Simulation summary

Within HSE06, tetragonal cesium strontium fluoride Cs2SrF4 (space group I4/mmm) (+1% isotropic strain within the (001) plane) (remark: without LO-TO splitting) is found to have a top zone-centre optical mode of 323 1/cm.

hexagonal niobium nickel arsenide NbNiAs (space group P-62m) was studied in MS2 (remark: doubtful: it includes the strain energy of another functional's geometry), where its formation enthalpy equals -0.56 eV per atom.

tetragonal magnesium osmium phosphide Mg2Os2P (space group P4/mbm) was studied in PBEsol, where its theoretical band-gap energy equals 0.00 eV.

Within PBEsol, monoclinic AlGa3SnAs2Se (space group Cm) (remark: doubtful) is found to have a hole eff. mass (directional harmonic avg.) of 0.224 m_0.

Within PBEsol, cubic Ti-Ir-Ag-Ga compound TiIrAgGa (space group F-43m) is found to have a volume per atom of 15.0 A^3/atom.

rhombohedral In2Al3As3Bi2 (space group R3m) was studied in r2SCAN (remark: without LO-TO splitting), where its top zone-centre optical mode equals 337 1/cm.

Within MACE-MPA-0 (machine-learned potential), monoclinic Y4Te3SeS3 (space group C2) is found to have a frequency of the highest optical mode at Γ in the computed cell of 298.4 1/cm.

monoclinic ordered Ta0.5Nb0.5W (space group Pm) was studied in r2SCAN, where its ρ_calc equals 15.87 g/cc, its ⟨d_NN⟩ equals 2.764 Å, its lattice parameter a equals 2.812 Å, its cell parameter along the b axis equals 4.540 Å, its c equals 5.345 Å and its angle between the a and c axes of the conventional cell equals 100.4 °.